DFT results

trigonal Al2C4Ta3Ti3 [P3m1, no. 156] was studied in PBEsol, where its frequency of the lowest Γ-point optical mode (negative values denote imaginary frequencies) equals 62.04 cm^-1, its phonon contribution to the basal-plane electrical resistivity at 300 K equals 25.98 micro-ohm cm, its e-ph resistivity at 300 K (I ∥ c) equals 93.11 micro-ohm cm, its electron-phonon mass enhancement parameter λ equals 0.276 and its electron mean free path at 300 K equals 7.400 nm.
Within HSEsol, γ-FeSi2 (ε_biax = +0.5% in the (111) plane) is found to have a frequency of the lowest Γ-point optical mode (negative values denote imaginary frequencies) of 286.6 cm^-1.
cubic Ba2IrO6Pd [Fm-3m, no. 225] (using the Ba2IrNiO6 cell parameters) was studied in PBEsol (remark: doubtful), where its frequency of the lowest Γ-point optical mode (negative values denote imaginary frequencies) equals -139.5 cm^-1.
Within PBEsol, V2Co3Ni [Cmmm] (at 10 GPa) is found to have a frequency of the lowest Γ-point optical mode (negative values denote imaginary frequencies) of 164.0 cm^-1.
Fe2Pd4CuPt [Cmmm] (at 4 GPa) was studied in PBEsol, where its frequency of the lowest Γ-point optical mode (negative values denote imaginary frequencies) equals 58.70 cm^-1.
Within r²SCAN, LiCd2GaS4 [I-42m] (+3% biaxial strain in the (001) plane, other dimensions held) is found to have a frequency of the lowest Γ-point optical mode (negative values denote imaginary frequencies) of 66.35 cm^-1.
WRu3 [I4/mmm] was studied in HSE06, where its frequency of the lowest Γ-point optical mode (negative values denote imaginary frequencies) equals 88.99 cm^-1.
GaAlN2 [P4/mmm] (at 6 GPa) was studied in HSE06, where its frequency of the lowest Γ-point optical mode (negative values denote imaginary frequencies) equals 242.8 cm^-1.
Within SevenNet-l3i5 (machine-learned potential), rhombohedral Cd4S6SeZn3 [R3m, no. 160] (ε_biax = -1% in the (0001) plane) is found to have a frequency of the lowest Γ-point optical mode (negative values denote imaginary frequencies) of 22.25 cm^-1.
tetragonal Al3MoSc4 [I4/mmm, no. 139] was studied in PET-OMat-S (machine-learned potential), where its frequency of the lowest Γ-point optical mode (negative values denote imaginary frequencies) equals 103.7 cm^-1.
tetragonal SnTeTl2 [I-42d, no. 122] was studied in LDA, where its frequency of the lowest Γ-point optical mode (negative values denote imaginary frequencies) equals 15.84 cm^-1.
Within r²SCAN, monoclinic AlAsIn3N3 [Cm, no. 8] (using the Ga3AlN3As cell parameters) is found to have a frequency of the lowest Γ-point optical mode (negative values denote imaginary frequencies) of -41.01 cm^-1.